[PBEsol] Sc3Al2N5 [C2/m], (100) surface, 4.4 Å film: surface formation energy = 3.47 J/m2
[PBEsol] WGeSi [I4mm], (110) surface, 4.6 Å film: surface formation energy = 2.16 J/m2
[PBE] hexagonal TaSi₂(0001) surface, 13.1 Å thick layer (remark: doubtful: it includes the strain energy of another functional's geometry): surface formation energy = 2.30 J/m2
[PBE] CoNiGeSi(100) surface [P2₁, monoclinic], 13.7 Å thick layer: surface formation energy = 0.84 J/m2
[vdW-DF2] CoCuGe₂(100) surface [Pmn2₁, orthorhombic], 5.2 Å thick layer (remark: doubtful: it includes the strain energy of another functional's geometry): surface formation energy = 0.98 J/m2
[PBE] BaNbMnAs₂(100) surface [I4̄m2, tetragonal], 4.0 Å thick layer (remark: doubtful: it includes the strain energy of another functional's geometry): surface formation energy = 1.01 J/m2
[PBE] Mo₃Ni(111) surface [Pm3̄m, cubic], 6.6 Å thick layer (remark: doubtful: it includes the strain energy of another functional's geometry): surface formation energy = 2.57 J/m2
[r2SCAN] rock-salt ZrN(001) surface [Fm3̄m, cubic], 9.1 Å thick layer: surface formation energy = 1.62 J/m2
[AM05] omega-Zr [P6/mmm], (0001) surface, 14.5 Å film (remark: doubtful: it includes the strain energy of another functional's geometry): surface formation energy = 2.33 J/m2; vs experiment: Zr (α (hcp), P63/mmc): mean surface energy = 1.9 J/m²
[LDA] VTaC₂(101̄0) surface [R3̄m, rhombohedral], 4.4 Å thick layer: surface formation energy = 4.12 J/m2
[PBEsol] NaCl-type CsF(110) surface, 12.6 Å thick layer: surface formation energy = 0.26 J/m2
[PW91] W(110) surface [Im3̄m, cubic], 4.5 Å thick layer (remark: doubtful: it includes the strain energy of another functional's geometry): surface formation energy = 3.12 J/m2; vs experiment: W (Im-3m): mean surface energy = 2.9 J/m² (crystal-vapor)